With DFT-r2SCAN, we obtain for Tl on Si's site at the 90° Shockley partial in Si (Fd-3m) (Burgers vector 1/6⟨112⟩, line along ⟨110⟩, glide plane (111), core structure: glide set, with the double-period reconstruction, one defect per 15.4 Å of line) (remark: this method missed its lab check) a binding energy to the dislocation (positive if they attract, Fermi level 0.07 eV above the valence band) of 0.74 eV and a binding energy to the dislocation (positive if they attract, Fermi level 0.59 eV above the valence band) of 0.77 eV.

Calculations on oxygen interstitial at the As-core 90-degree Shockley partial in boron arsenide (BAs) (F4̄3m) (Burgers vector 1/6⟨112⟩, line along ⟨110⟩, glide plane (111), core structure: glide set, with the double-period reconstruction, one defect per 13.5 Å of line) with HSE06 on r2SCAN geometries (remark: the same calculation in r2SCAN missed its lab check in Si; the clean core has a lower form, which was corrected for; the core shifts or is rebuilt, so it depends on the defects' spacing) yield a binding energy to the dislocation (positive if they attract, charge 0) of 2.17 eV.

Calculations on interstitial O at the Ga core of the 30° Shockley partial in GaSb (F-43m) (Burgers vector 1/6⟨112⟩, line along ⟨110⟩, glide plane (111), core structure: glide set, with its core atoms paired along the line, one defect per 17.3 Å of line) with dielectric-dependent r2SCAN hybrid on r2SCAN geometries (remark: the same calculation in r2SCAN missed its lab check in Si; an electronic state is unsure) yield a binding energy to the dislocation (positive if they attract, charge 0) of 1.09 eV.

Calculations on H on N's site at the threading edge (a-type) dislocation in AlN (P63mc) (Burgers vector 1/3⟨11-20⟩, line along [0001], glide plane (1-100), core structure: 4 ring, one defect per 10.0 Å of line) with DFT-r2SCAN (remark: this method missed its lab check in Si; the clean core has a lower form, which was corrected for; the core shifts or is rebuilt, so it depends on the defects' spacing) yield a binding energy to the dislocation (positive if they attract, Fermi level 0.56 eV above the valence band) of 3.39 eV and a binding energy to the dislocation (positive if they attract, Fermi level 3.09 eV above the valence band) of 4.75 eV.

With HSE06 on r2SCAN geometries, we obtain for Fe on Si's site at the C core of the 90° Shockley partial in SiC (F-43m) (Burgers vector 1/6⟨112⟩, line along ⟨110⟩, glide plane (111), core structure: glide set, with the double-period reconstruction, one defect per 12.3 Å of line) (remark: the same calculation in r2SCAN missed its lab check in Si) a binding energy to the dislocation (positive if they attract, Fermi level at mid-gap, charge 0 at the core and -1 in the bulk) of 1.26 eV, a binding energy to the dislocation (positive if they attract, charge 0) of 1.41 eV and a binding energy to the dislocation (positive if they attract, charge -1) of 0.74 eV.

Calculations on interstitial O at the threading mixed (a+c) dislocation in GaN (P63mc) (Burgers vector 1/3⟨11-23⟩, line along [0001], glide plane (1-100), lowest core structure found, one defect per 10.4 Å of line) with DFT-r2SCAN (remark: this method missed its lab check in Si; the core shifts or is rebuilt, so it depends on the defects' spacing; may not be converged with the cell's size; the clean core glided as it trapped holes) yield a binding energy to the dislocation (positive if they attract, Fermi level 0.5 eV above the valence band) of 3.95 eV and a binding energy to the dislocation (positive if they attract, Fermi level 1.99 eV above the valence band) of 4.59 eV.

With r2SCAN on PBEsol geometries, we obtain for Ge solute substituting for Nb at the screw dislocation with Burgers vector 1/2⟨111⟩ in niobium metal (Nb) (Im3̄m) (b = 1/2⟨111⟩, line direction ⟨111⟩, defect spacing of 8.5 Å along the line) (remark: this method missed its lab check in other metals) a binding energy to the dislocation (positive if they attract) of 0.20 eV.

Calculations on 1/2⟨110⟩ edge dislocation with an S interstitial in elemental silver (Ag) (Fm3̄m) (b = 1/2⟨110⟩, line direction ⟨112⟩, slip plane (111), defect spacing of 9.9 Å along the line) with RPBE on PBEsol geometries (remark: the same calculation in r2SCAN missed its lab check) yield a binding energy to the dislocation (positive if they attract) of 0.91 eV.

With dielectric-dependent r2SCAN hybrid on r2SCAN geometries, we obtain for S_Te at the Cd core of the 30° Shockley partial dislocation in cadmium telluride (CdTe) (F4̄3m) (Burgers vector 1/6⟨112⟩, line along ⟨110⟩, glide plane (111), core structure: glide set, unreconstructed, one defect per 18.5 Å of line) (remark: the same calculation in r2SCAN missed its lab check in Si) a binding energy to the dislocation (positive if they attract, charge 0) of 0.14 eV.

With DFT-PBEsol, we obtain for Ta-site Mg at an edge dislocation with b ∥ ⟨100⟩ in tantalum metal (Ta) (Im3̄m) (b = ⟨100⟩, line direction ⟨011⟩, slip plane (011), defect spacing of 9.3 Å along the line) (remark: the same calculation in r2SCAN missed its lab check) a binding energy to the dislocation (positive if they attract) of 0.71 eV.

Calculations on interstitial H at the In core of the 30° Shockley partial in InP (F-43m) (Burgers vector 1/6⟨112⟩, line along ⟨110⟩, glide plane (111), core structure: glide set, with its core atoms paired along the line, one defect per 16.7 Å of line) with HSE06 on r2SCAN geometries (remark: the same calculation in r2SCAN missed its lab check in Si; includes the potential of a charged line, which depends on the cell) yield a binding energy to the dislocation (positive if they attract, Fermi level 0.83 eV above the valence band) of 1.23 eV and a binding energy to the dislocation (positive if they attract, Fermi level 1.33 eV above the valence band) of 1.23 eV.

With RPBE on PBEsol geometries, we obtain for Au-site Sc impurity at the edge dislocation (b = 1/2⟨110⟩) in gold (Au) (Fm3̄m) (b = 1/2⟨110⟩, line direction ⟨112⟩, slip plane (111), defect spacing of 10.0 Å along the line) (remark: the same calculation in r2SCAN missed its lab check in other metals) a binding energy to the dislocation (positive if they attract) of 0.08 eV.

With DFT-r2SCAN, we obtain for Au_Al at the Sb core of the 90° Shockley partial dislocation in aluminum antimonide (AlSb) (F4̄3m) (Burgers vector 1/6⟨112⟩, line along ⟨110⟩, glide plane (111), core structure: glide set, with the double-period reconstruction, one defect per 17.5 Å of line) (remark: this method missed its lab check in Si; includes the potential of a charged line, which depends on the cell) a binding energy to the dislocation (positive if they attract, charge -2) of 1.22 eV and a binding energy to the dislocation (positive if they attract, charge -1) of 1.11 eV.

With r2SCAN on PBEsol geometries, we obtain for Fe on Al's site at the 1/2⟨110⟩ 60° dislocation in Al (Fm-3m) (Burgers vector 1/2⟨110⟩, line along ⟨110⟩, glide plane (111), one defect per 8.5 Å of line) (remark: this method missed its lab check) a binding energy to the dislocation (positive if they attract) of 0.25 eV.

Calculations on O on As's site at the perfect screw dislocation in GaAs (F-43m) (Burgers vector 1/2⟨110⟩, line along ⟨110⟩, core structure: glide set, reconstructed with a double period, one defect per 16.0 Å of line) with dielectric-dependent r2SCAN hybrid on r2SCAN geometries (remark: the same calculation in r2SCAN missed its lab check in Si) yield a binding energy to the dislocation (positive if they attract, Fermi level at mid-gap, charge -1 at the core and +1 in the bulk) of 1.99 eV.

Calculations on Au_Ge at the 90° Shockley partial in germanium (Ge) (Fd3̄m) (Burgers vector 1/6⟨112⟩, line along ⟨110⟩, glide plane (111), core structure: glide set, with the double-period reconstruction, one defect per 16.1 Å of line) with HSE06 on r2SCAN geometries (remark: the same calculation in r2SCAN missed its lab check in Si; an electronic state is unsure) yield a binding energy to the dislocation (positive if they attract, charge -1) of 1.42 eV.